Ta7AlN8 (Fm-3m)
functional: r2SCAN
theoretical band gap with spin-orbit coupling: 0.00 eV

Ru2Bi4O11 (P-1)
functional: r2SCAN
formation energy: -1.23 eV per atom

Al2ZnTe4 (I-4), neutral Te monovacancy, Te-rich conditions
functional: r2SCAN+rVV10
formation energy: 2.90 eV

hexagonal La2O3, defect pair of a Sr dopant on a La site and a Zr dopant on a La site
functional: r2SCAN
binding energy (positive if they attract) (Sr_La(-1) + Zr_La(+1) → Sr_La–Zr_La(0)): 0.20 eV
binding energy (positive if they attract) (Sr_La(-1) + Zr_La(-1) → Sr_La–Zr_La(-2)): -0.03 eV

matlockite-type SrClF (P4/nmm), Cl monovacancy
functional: DD-RSH-CAM
transition level above valence band (+1/0): 6.96 eV
transition level below conduction band (+1/0): 2.46 eV
transition level above valence band (0/-1): 7.92 eV
transition level below conduction band (0/-1): 1.50 eV

BaLa4Cu4FeO13 (P4/m)
functional: r2SCAN+U
formation energy: -2.47 eV per atom

Tm2NiSn6 (Cmmm), (001) surface, ending in half a plane of Tm2Sn2 over NiSn4
functional: r2SCAN
tensile surface stress averaged over directions: 0.7 N/m

Y5Ir2O12 (C2/m), (001) surface, ending in YO2 over 2 O and, on the other side, ending in Y over 2 O
functional: r2SCAN
mean surface energy: 1.30 J/m²
mean tensile surface stress averaged over directions: 0.1 N/m

AlN(100) slab (P42/mnm), top layer AlN, then AlN
functional: r2SCAN
outer atoms move out from slab middle (N): -0.15 Å
outer atoms move out from slab middle (Al): -0.36 Å

monoclinic ZrO2, defect pair of a Ge dopant on a Zr site and a Zr monovacancy
functional: r2SCAN
remark: the host may rearrange around Ge_Zr–v_Zr(0)
metastable transition level above valence band (0/-1): 1.21 eV

CoAs2O6 (P-31m), (10-11) surface, ending in O over O and As, from the bulk band edges
functional: HSE06
electron affinity: 4.48 eV

BaZn2V2O8 (P-3), (10-11) surface, ending in O over Zn, from the bulk band edges
functional: r2SCAN
ionization potential: 7.05 eV